monoclinic Ca2Co3O8 (No. 12), Cl_O defect (site 1 of 3), 1/16 substitution by DFT-PBEsol => ΔE_sub 1.71 eV
hexagonal CaAu3Zn3 (0001) (No. 176), film thickness 4.2 Å by DFT (r2SCAN) (remark: doubtful) => vacuum work function 3.58 eV
tetragonal LaYBi (0 0 1) (No. 139), film thickness 8.9 Å by DFT-PBEsol => vacuum work function 2.79 eV
orthorhombic NaIn2I3 (0 0 1) (No. 71), film thickness 14.3 Å by hybrid DFT (HSE06) => E_vac − E_VBM 5.35 eV
tetragonal VCo4Al5 (No. 123), neutral Al_Co defect (site 1 of 2), vs. pure elements, 40 atoms/cell by DFT (r2SCAN) => defect formation enthalpy ΔH_f 1.70 eV
trigonal W2Al (No. 164) by DFT-PBEsol => incompressibility 244 GPa
rhombohedral La2PtAl6Si4 (No. 166) by hybrid DFT (HSE06) => computed band-gap energy 0.00 eV
orthorhombic Y3GaSi3 (0 1 0) (No. 44), film thickness 10.4 Å by DFT-PBEsol => electronic density of states near the Fermi level (within about 0.2 eV) 0.608 states/eV per atom
hexagonal Ca2Mg2CuP3 (No. 194), neutral Mg_Cu defect, vs. pure elements, 48 atoms/cell by hybrid DFT (HSE06) (remark: doubtful: it includes the strain energy of another functional's geometry) => defect formation enthalpy ΔH_f 1.21 eV
orthorhombic TaWSe3Te (No. 44), neutral v_Se defect (site 2 of 3), supercell size: 24 atoms by r2SCAN+SOC => electronic density of states near the Fermi level (within about 0.4 eV) 0.414 states/eV per atom
tetragonal BaMn2C2 (1 0 0) (No. 139), film thickness 8.9 Å by optPBE-vdW (remark: doubtful: it includes the strain energy of another functional's geometry) => γ_surf 1.69 J m⁻²
trigonal Ta2WMoC4 (No. 156), Nb_Ta defect (site 1 of 2), 1/8 substitution by HSEsol => electronic density of states near the Fermi level (within about 0.4 eV) 0.354 states/eV per atom